Computed values

fluorinated alpha-Al2O3(0001), 10.2 F/nm², reaction Al* + 3 F* + CH3CN(g) → Al vacancy + AlF3(CH3CN)(g) at a top Al atom (originally bonded to 3 F and 3 O), with surface reconstruction, 1.37 nm² surface cell by r²SCAN+rVV10 (remark: not checked against measurements; the surface has many rebuilt forms, and lower ones may exist) → energy of the overall reaction per atom removed 3.30 eV
bimolecular gas-phase exchange MoO2(CH3)Br + Al(CH3)3 → MoO2(CH3)2 + Al(CH3)2Br by CCSD(T)//ωB97X-D3(BJ) (remark: not checked against measurements) → ΔH_r(T = 298 K) -22.7 kJ/mol
indium gallium oxide (amorphous, 3 In per 1 Ga), In atom (with a share of the trapped electrons; neighbours O at 2.03, 2.17 and 2.18 Å; nearest metal In at 3.10 Å; 1.5 Å from the defect) at an O vacancy (charge 0; the missing O was bonded to 4 In; nearest metals In at 1.5 Å, In at 2.2 Å, In at 2.2 Å, In at 2.5 Å and In at 3.7 Å) by LAK ΔSCF on r²SCAN geometries (remark: not checked against measurements; a learned potential made the glass) → XPS chemical shift ΔE_b of the In 3d level relative to its mean in the defect-free film 0.00 eV
Ga+Y co-substituted rocksalt AlN (cation-site fractions: 4.17% Ga, 4.17% Y), relaxed lattice parameters and positions (zero stress), one Al44Ga2Y2N48 SQS, no configurational averaging by r²SCAN+rVV10 → effective coordination of Al atoms 5.9, mean interatomic distance from Al to its bonded neighbors 2.032 Å, effective coordination of Y atoms 6.0, mean interatomic distance from Y to its bonded neighbors 2.211 Å, effective coordination of Ga atoms 6.0, mean interatomic distance from Ga to its bonded neighbors 2.082 Å
wet-chemical oxidation of silicon by an aqueous HF/H2O2 mixture as modeled at the Si-Si bond of the SiHF2-SiH3 cluster, +3 explicit H2O, [preassociated etchant] = 1 M, stepwise oxidation by PBE0-D3(BJ)/SMD//B3LYP-D4 (remark: this method missed its lab check; in ωB97M-V/SMD it lies below a neighboring minimum, so is no barrier from that side) → free energy of TS1 (Si–O formation with H transfer) relative to the isolated reactants at 25 °C 33.3 kJ/mol
diamond-cubic Ge (Fd-3m), Sb on Ge's site next to a vacancy of Ge, at the measured lattice, charge -1, spin 1, about C3v symmetry, nucleus: Ge with 3 Ge at 2.48 to 2.50 Å, with the most spin, mean of 3 alike by r²SCAN on HSE06 geometries (remark: the ground state is unsure; probably depends on the cell's size; the isotropic part lacks core polarization) → isotropic ⁷³Ge hyperfine constant -74.6 MHz, ⁷³Ge dipolar hyperfine constant T (A∥ = a_iso + 2T) -4.51 MHz
aqueous oxidation of the Si-H bond of SiH2(CH3)-H (a cluster model of hydrogen-rich SiC or SiCO) by HO2⁻, reactants plus 3 explicit H2O, etchant conc. 1 M, multistep oxidative route by PBE0-D3(BJ)/SMD//B3LYP-D4 (remark: this method missed its lab check) → Gibbs energy of activation at 25 °C taken as the largest increase from the reactants or any preceding minimum 74.1 kJ/mol, log10 of the pseudo-first-order Eyring rate constant per bond in s⁻¹ at 25 °C and 1 mol/L etchant -0.2
elementary step Rh(CH2CHCH2)(CO)2* + O* ⟶ Rh(CO)2* + CH2CH(CH2)O* on O-precovered Rh(211) at 7.5 O per nm², A = 1.07 nm² by rev-vdW-DF2 (remark: the layer rearranges into a higher form than its reference, and a lower one may exist; the barrier may be too low, as DFT didn't follow the whole path; DFT didn't follow the whole path) → TS Rh···C distance (bond cleavage) 2.23 Å, C-O bond length in the transition state (forming bond) 1.44 Å, absolute value of the transition-state imaginary frequency, frozen slab 109 cm^-1, q_ads(TS), net Bader charge -0.54 e, zero-point vibrational energy correction to the forward reaction barrier -0.02 eV